Calculated properties

* PbZnS2 (R-3m): HSEsol calculated bandgap energy 0.68 eV